First-principles data

When a (001) film of Ti2NbGe6 (about 14 Å thick ({0001} on the underlying hexagonal axes), with Hf for the outermost Ti) is calculated with HISS, the electronic density of states near the Fermi level (within about 0.2 eV) is 0.367 states/eV per atom.
We ran sX-LDA on a (110) film of SnAu (≈15 Å thick, Sn → Bi substitution at the outermost Sn sites) and found that its electronic density of states near the Fermi level (within about 0.2 eV) is 0.387 states/eV per atom.